Crystal  Space group  Theory  N(EF) [per eV per atom]
Ag₅Zn₂Ga₄  C2/m, monoclinic  r2SCAN  0.25
Ta2Fe3Al  P63/mmc  r2SCAN  0.53
SrNiP  P6₃/mmc, hexagonal  r2SCAN  0.68
Zr₃RhIr₂  Immm, orthorhombic  r2SCAN  0.46
Na₂U₂HfSe₆  C2/m, monoclinic  r2SCAN+rVV10  0.076
Er7Ni2Te2  Imm2  r2SCAN  0.68
Mg2Pt3Ga2  R-3m  r2SCAN  0.20
Sr₂PdSb₂  C2/m, monoclinic  r2SCAN+rVV10  0.32
MgIr₂Si₂  I4/mmm, tetragonal  r2SCAN  0.26
Sc2CoIn  P4/mmm  r2SCAN  0.44
CaY₃Ga₂  Pmc2₁, orthorhombic  r2SCAN  0.47
SrRhIrB₂  I4̄m2, tetragonal  r2SCAN  0.098
MoFe₄Ni  F4̄3m, cubic  r2SCAN  0.79
YPt5Sb  P4/mmm  r2SCAN  0.15
Sr6P3S  P21/c  r2SCAN+rVV10  0.22
GdZnIn  P6₃/mmc, hexagonal  r2SCAN  0.43
Ag₆Au₅Sn  Immm, orthorhombic  r2SCAN  0.26
MnNiRuZn  P4mm, tetragonal  r2SCAN  0.64
Ca₂La₃Pd₂  C2/m, monoclinic  r2SCAN  0.73
Sr₂Ir₂Al  C2/c, monoclinic  r2SCAN  0.41
CoPTe  Pmn2₁, orthorhombic  r2SCAN  0.099
LaAcCuS₄  P2₁/m, monoclinic  r2SCAN  0.093
Ta₂PdSe₄S₂  C2/m, monoclinic  r2SCAN+rVV10  0.14
Y₃Zn₂Si₃  Cmcm, orthorhombic  r2SCAN  0.48
LaGa₃Ge  Cmcm, orthorhombic  r2SCAN  0.37
Ti2MoSi2  P4/mbm  r2SCAN  0.33
Ti₈Ni₃Pd  P4/mmm, tetragonal  r2SCAN  0.66
La₂ZnP  Cmcm, orthorhombic  r2SCAN+rVV10  0.77
MoFeP  P6̄2m, hexagonal  r2SCAN  0.73
Ti₄Ga₅Sn  P4/m, tetragonal  r2SCAN  0.38
La₃Pd₄Au₂  C2/m, monoclinic  r2SCAN  0.47
CaYRhAg  P4mm  r2SCAN  0.62